DFT results

BiHf$_{17}$Sn$_{6}$O$_{48}$ in C2 by r²SCAN -> volume 12.2 Å³/atom
Cd$_{31}$CmPTe$_{23}$S$_{8}$ in Cm by r2SCAN+rVV10 -> density 5.67 g/cm³, energy above competing phases 40 meV/atom, cohesive energy 2.63 eV/atom
Ba$_{4}$Ti$_{7}$TaAs$_{8}$O$_{4}$ in Pmmm by r²SCAN -> volume 20.3 Å³/atom
PbAl$_{4}$O$_{7}$ in C2/c, neutral oxygen vacancy by r²SCAN -> change of the net moment by a vacancy 0.00 μB
Ba(OH)I in Pnma by derived from HSE06, and from the study of self-trapping (r2SCAN+rVV10, with the carrier's self-interaction removed), with any spin-orbit correction -> calculated band gap, with any spin-orbit shift, less the depth of the self-trapped hole's level 3.26 eV
La(SH)$_{2}$Cl in P2$_{1}$/m by HSE06 -> calculated least direct gap 3.73 eV
GeSeS in P2$_{1}$/c by DD-RSH-CAM with spin-orbit coupling -> calculated excess of the least direct gap over the band gap by DD-RSH-CAM 0.31 eV
ZrOSe in P2$_{1}$3 by r²SCAN -> volume 16.6 Å³/atom
Y6ZrN6F2 in R-3m by r2SCAN+rVV10 -> volume 13.9 Å³/atom
Sr$_{2}$MgWO$_{6}$ in I4/m by r²SCAN -> net moment 0.00 μB/atom
CsMgScSe$_{3}$(010) surface in Cmcm by band alignment in G0W0 (on r2SCAN's bands) -> ionisation energy by G0W0 at the most stable face 4.21 eV, electron affinity by G0W0 0.65 eV
Ca$_{2}$MnAsN in P4/mmm by r²SCAN -> net moment 0.00 μB/atom
Fe7Co in Im-3m, (321) surface by r²SCAN -> surface energy 2.70 J/m2
Sc3InO6 in Ibca by HSE06 -> net moment 0.00 μB/atom
Rb$_{2}$BaTi$_{2}$O$_{6}$ in I4/mmm by r²SCAN -> calculated least direct gap 1.76 eV
GaAlO$_{3}$ in Pna2$_{1}$ by HSE06 -> energy of formation -2.53 eV/atom